Computed values

r2SCAN+rVV10 gives Hf2In3C in P-3m1 a spin polarisation of the current, negative for the minority spin of 0.0 %, a root-mean-square Fermi velocity of 9.76 10⁵ m/s, a lowest plasma frequency of any direction of 2.05 eV, a resistivity times mean free path of 16.1 10⁻¹⁶ Ω m², a resistivity times mean free path, along the best axis of 11.3 10⁻¹⁶ Ω m² and a resistivity times mean free path, along the worst axis of 102.5 10⁻¹⁶ Ω m².

r2SCAN+rVV10 gives CaSb₂Se₂S₂ in R3̄m, rhombohedral a mean electron effective mass of 0.25 m_e.